CuMg4O5 [I4/mmm], (001) surface, ending in MgO over MgO, MgO and CuO
functional: r²SCAN
vacuum work function: 3.2 eV

YPd2Ge2 [I4/mmm, #139], neutral palladium vacancy, Pd-rich conditions
functional: r²SCAN
energy of formation with atoms fixed at their unrelaxed positions: 1.50 eV
change in total magnetic moment: 0.0 μB